First-principles data

Bis(ethylcyclopentadienyl)ruthenium adsorbed on a full inhibitor layer of CF3C2H4SH (bound by CF3C2H4SH → C3H4SF3* + ½ H2; 5.6 per nm²) on TiN (100), bare (1.78 nm² surface unit cell) was studied in r2SCAN+rVV10 (remark: not checked against measurements), where its energy of molecular adsorption, with negative values meaning bound equals -0.69 eV.